Calculated properties

Task: estimate the r²SCAN+rVV10 result for a-In0.2Se0.8 (remark: a learned potential made the glass).
Answer: mass density 4.876 g/cm3, elastic modulus 20.3 GPa, average bond length 2.579 Å and ΔE_form -0.220 eV/atom

Q: What does r²SCAN with HSE06's shift give for a-Si49Te37Ge14 (remark: a learned potential made the glass)?
A: The refractive index at 1550 nm is 3.827.

Q: What does r²SCAN+rVV10 give for amorphous Si37Te40Se23 (remark: a learned potential made the glass)?
A: The mass density is 3.963 g/cm3, the elastic modulus is 18.2 GPa, the average coordination number is 2.75, the average bond length is 2.443 Å and the ΔE_form is -0.121 eV/atom.

Q: What does r²SCAN+rVV10 give for amorphous Ge10Te83S7 (remark: a learned potential made the glass)?
A: The mass density is 5.437 g/cm3, the elastic modulus is 19.0 GPa, the average coordination number is 2.40, the average bond length is 2.735 Å and the ΔE_form is 0.0683 eV/atom.

Task: estimate the r2SCAN result for amorphous Mo45B37W18 (remark: a learned potential made the glass).
Answer: mass density 10.80 g/cm3, average coordination number 11.5, average bond length 2.602 Å and ΔE_form -0.0276 eV/atom

Q: What does r²SCAN with HSE06's shift give for a-Al2O3-SiO2-Y2O3 (41.8 mol% Al2O3 and 7.5 mol% Y2O3, balance SiO2) (remark: a learned potential made the glass)?
A: The computed Tauc gap is 6.31 eV and the refractive index at 633 nm is 1.646.

Q: What does r²SCAN with HSE06's shift give for a-Ta2O5-HfO2-Al2O3 (38.7 mol% HfO2 and 4 mol% Al2O3, balance Ta2O5) (remark: a learned potential made the glass)?
A: The computed Tauc gap is 4.71 eV and the refractive index at 633 nm is 2.078.

Q: What does r²SCAN+D3 give for a-As47Se41.5Sb11.5 (remark: a learned potential made the glass)?
A: The energy of formation per atom is -0.0126 eV/atom.